substitutional W at the In site with added H near the interface between amorphous Al₂O₃ and bixbyite In₂O₃(001), 3.7 Å away from interface 1, within the bixbyite In₂O₃ by DFT-HSE06 (remark: one site in one model; the passivant doesn't stay bonded at the defect; this method missed its lab check) -> ε(+4/+3) relative to the valence band maximum of bixbyite In₂O₃ 2.09 eV